Crystal & Space group & Theory & Largest spin moment on one atom [μB] \\
\hline
Ba₄CuCrO₆ & Cmcm, no. 63 & PBE+U & 2.910 \\